First-principles data

crystal	space group	method	result	experiment
V2NaO4	C2/c	vdW-DF-cx	enthalpy of formation -2.35 eV atom⁻¹	-
AuBe5-type Ni5Zr	-	r2SCAN	longitudinal sound speed 6.13 km/s; transverse sound velocity 3.35 km/s; Θ_D 482 K	Debye temperature = 485 K (AuBe5 type)